At the DFT (PBEsol) level, cadmium on the calcium site in CaPtAl2 in R3m (1 out of 8) (remark: doubtful) shows a near-Fermi-level density of states (DOS, window half-width ≈ 0.4 eV) of 0.379 states/eV per atom.
According to DFT-LDA, selenium on the sulfur site in Y8BTe4S3 in R-3m (1 out of 6) has a near-Fermi-level density of states (DOS, window half-width ≈ 0.4 eV) of 0.341 states/eV per atom.
According to rVV10, Cd substituting for Hf in rock-salt HfC in Fm-3m (1 in 16) has a near-Fermi-level density of states (DOS, window half-width ≈ 0.4 eV) of 0.224 states/eV per atom.
According to HISS, antimony on the zirconium site (6-fold site) in hexagonal ZrO in P-62m (x_Sb = 16.7%) has a near-Fermi-level density of states (DOS, window half-width ≈ 0.4 eV) of 0.201 states/eV per atom.
According to r2SCAN+D3(BJ), antimony on the sulfur site (site 1 of 2) in 4Hb-TaS2 (1 out of 24) has a near-Fermi-level density of states (DOS, window half-width ≈ 0.4 eV) of 0.499 states/eV per atom.
According to MS-B86bl, Fe substituting for Ni (site 2 of 2) in Sc4CoNi3 in P4/mmm (1 in 12) has a near-Fermi-level density of states (DOS, window half-width ≈ 0.4 eV) of 0.586 states/eV per atom, a degree of spin polarisation around E_F of 3.20 % and a largest atomic spin magnetic moment of 0.953 μ_B.
According to mBEEF, vanadium on the titanium site in Ti6Ir7Al16 in Fm-3m (1 out of 6) (remark: doubtful: the cell isn't fully relaxed) has a near-Fermi-level density of states (DOS, window half-width ≈ 0.4 eV) of 0.419 states/eV per atom.
At the DFT (PBEsol) level, fluorine on the carbon site in Nb2AlC MAX phase (1 out of 8) shows a near-Fermi-level density of states (DOS, window half-width ≈ 0.4 eV) of 0.365 states/eV per atom.
At the DFT (PBEsol) level, a neutral scandium antisite on the hafnium site in ScHfN2 in P63/mmc (32 atoms per supercell) shows a near-Fermi-level density of states (DOS, window half-width ≈ 0.4 eV) of 0.250 states/eV per atom.
At the r2SCAN+rVV10 level, Cd substituting for Ag in W4Ag in I4/m (1 in 5) shows a near-Fermi-level density of states (DOS, window half-width ≈ 0.4 eV) of 0.704 states/eV per atom.
At the OFR2 level, Hg substituting for Ga in Nb4InGaB2 in P-6m2 (1 in 4) shows a near-Fermi-level density of states (DOS, window half-width ≈ 0.4 eV) of 0.364 states/eV per atom.
According to HISS, ScRh6As4 in P-6m2 has a near-Fermi-level density of states (DOS, window half-width ≈ 0.4 eV) of 0.387 states/eV per atom.
According to HISS, tantalum on the niobium site (site 3 of 3) in Nb5V in C2/m (1 out of 20) (remark: doubtful: it relaxed to a cell whose proportions differ from the given one's by over 8%) has a near-Fermi-level density of states (DOS, window half-width ≈ 0.4 eV) of 1.025 states/eV per atom.
At the DFT-LDA level, V substituting for Zr in ZrNiCu4 in F-43m (25% V) shows a near-Fermi-level density of states (DOS, window half-width ≈ 0.4 eV) of 0.558 states/eV per atom.
At the r2SCAN+SOC level, a neutral vacant strontium site (site 2 of 2) in Sr2Ag2PBi in P3m1 (24 atoms per supercell) shows a near-Fermi-level density of states (DOS, window half-width ≈ 0.4 eV) of 0.242 states/eV per atom.
According to BLYP, TiIrCuAl6 in P4mm has a near-Fermi-level density of states (DOS, window half-width ≈ 0.4 eV) of 0.442 states/eV per atom.
According to r2SCAN+rVV10, silver on the copper site in Fr2CuF6 in Fm-3m (1 out of 4) (remark: doubtful: the cells may differ in a second way, such as a distortion that only some of them made, so their differences needn't come from the stated change) has a near-Fermi-level density of states (DOS, window half-width ≈ 0.4 eV) of 0.289 states/eV per atom and a degree of spin polarisation around E_F of 81.77 %.
According to rev-vdW-DF2, a neutral vacant gold site (next to 4 In and 4 Sn) in Au3In4Sn2 in I-4m2 (45 atoms per supercell) has a near-Fermi-level density of states (DOS, window half-width ≈ 0.4 eV) of 0.386 states/eV per atom.
At the DFT (PBEsol) level, zinc on the nickel site (site 5 of 5) in PtNi12Sb3 in P4/mmm (x_Zn = 8.33%) shows a near-Fermi-level density of states (DOS, window half-width ≈ 0.4 eV) of 1.076 states/eV per atom.
At the r2SCAN meta-GGA level, a neutral silver antisite on the magnesium site (site 2 of 3) in Mg5LaAg4 in P4/mmm (40 atoms per supercell) shows a near-Fermi-level density of states (DOS, window half-width ≈ 0.4 eV) of 0.404 states/eV per atom.
According to DFT (PBEsol), indium on the germanium site in HfPdGe in P63mc (1 out of 12) has a near-Fermi-level density of states (DOS, window half-width ≈ 0.4 eV) of 0.250 states/eV per atom.
At the DFT (PBEsol) level, zinc on the gallium site (4-fold site) in Ba2CuGa3Ge4 in C222 (1 out of 9) shows a near-Fermi-level density of states (DOS, window half-width ≈ 0.4 eV) of 0.293 states/eV per atom.
At the vdW-DF-cx level, Bi substituting for Sn in La5Ir2Sn in Fmmm (1 in 4) shows a near-Fermi-level density of states (DOS, window half-width ≈ 0.4 eV) of 0.963 states/eV per atom.
At the vdW-DF-C09 level, SrMg5 in P6/mmm shows a near-Fermi-level density of states (DOS, window half-width ≈ 0.4 eV) of 0.537 states/eV per atom.
According to DFT-LDA, silver on the zinc site in Ni6Zn2C in Fm-3m (1 out of 8) (remark: doubtful) has a near-Fermi-level density of states (DOS, window half-width ≈ 0.4 eV) of 0.635 states/eV per atom.
According to DFT (PBEsol), antimony on the bismuth site in Pt2BiTe3 in P-3m1 (1 out of 6) has a near-Fermi-level density of states (DOS, window half-width ≈ 0.4 eV) of 0.409 states/eV per atom.
According to AM05, Zr2RuPt3Si4 in P-4m2 has a near-Fermi-level density of states (DOS, window half-width ≈ 0.4 eV) of 0.341 states/eV per atom.
At the DFT (PBEsol) level, Mg substituting for Zn in Sr2ZnIn2 in C2/m (1 in 6) shows a near-Fermi-level density of states (DOS, window half-width ≈ 0.4 eV) of 0.680 states/eV per atom.
At the HSE06 hybrid DFT level, a neutral vacant yttrium site in YRh3P in I4mm (25 atoms per supercell) shows a near-Fermi-level density of states (DOS, window half-width ≈ 0.4 eV) of 0.484 states/eV per atom.
At the r2SCAN+SOC level, titanium on the calcium site in CaCu4In in F-43m (1 out of 4) shows a near-Fermi-level density of states (DOS, window half-width ≈ 0.4 eV) of 0.377 states/eV per atom.
At the DFT (PBEsol) level, manganese on the tantalum site (site 3 of 4) in Ta4V2C3 in P3m1 (1 out of 16) shows a near-Fermi-level density of states (DOS, window half-width ≈ 0.4 eV) of 0.458 states/eV per atom, a degree of spin polarisation around E_F of 0.37 % and a largest atomic spin magnetic moment of 1.489 μ_B.
According to DFT (PBEsol), manganese on the molybdenum site (next to 8 Mo) in NbMo3 in Fm-3m (x_Mn = 8.33%) (remark: doubtful) has a near-Fermi-level density of states (DOS, window half-width ≈ 0.4 eV) of 0.542 states/eV per atom.